Computed values

With DFT (r2SCAN), we obtain for Ni substituting for Ge in Bi2Ge3O9 (P63/m) (1 in 6) a substitution energy E_sub of 4.60 eV.

With DFT (r2SCAN), we obtain for Ag replacing In (AgIn) in indium monotelluride (Fm3̄m) (1 in 16) a substitution energy E_sub of 0.24 eV.